Simulation summary

unpassivated a-HfO2 slab without adsorbates, reaction [C2H6N]* + HfCl4 → Cl* + [C2H6N]HfCl3* at a full inhibitor layer of (dimethylamino)trimethylsilane (bound by SiMe3(NMe2) → SiC3H9* + C2H6N*; 0.8 per nm²), 1.19 nm² surface unit cell, gas-phase pressure of 10 Pa
functional: transition-state theory on r²SCAN+rVV10
remark: not checked against measurements; a higher saddle may lie on the way; an upper limit; one patch of a glass that a learned potential made; with estimated vibrations
log10 of the reactive sticking coefficient at 250 °C: 0.0

TS2 for Si–O cleavage in Si(OH)F2-OSi(OH)3 (SiO2 cluster model) by HF + H3O⁺ in water, 3 further explicit waters, etchant at 1 mol/L, its parts already together, associative path; at this point: H transfer
functional: ωB97M-V/SMD//B3LYP-D4
bond order (Wiberg) of the Si–O linkage to the departing fragment: 0.40
IAO charge on the central Si atom: 2.03 e
IAO atomic charge on the departing O atom: -0.91 e

gas-phase reaction Al(CH3CH(CH3)O)(CH3)2 + Si(OH)(CH3)(OSiH3)2 → Al(OSi(CH3)(OSiH3)2)(CH3CH(CH3)O)(CH3) + CH4, second reactant: a molecular model of a silanol beside a methyl; surface modeled: a low-k organosilicate
functional: PW6B95-D3(BJ)//ωB97X-D3(BJ)
remark: not checked against measurements
activation enthalpy at 298 K relative to the separated reactants on the singlet surface: -49.8 kJ/mol

fluorinated bixbyite In2O3(111) surface with 3.4 bridging F/nm², etch step *InF2 + HF(g) → *InF2-F + H (on 1 O) (HF splitting its H-F bond), 1.78 nm² slab model
functional: HSE06-D3(BJ)//r²SCAN+rVV10
calculated electronic band gap of the thin slab prior to the step, with surface states included: 2.70 eV
highest occupied orbital energy of the initial slab on the absolute vacuum scale: -7.98 eV
energy of the lowest unoccupied state of the initial slab, referenced to vacuum: -5.27 eV
calculated Eg of the thin slab with adsorbed products, surface states included: 2.72 eV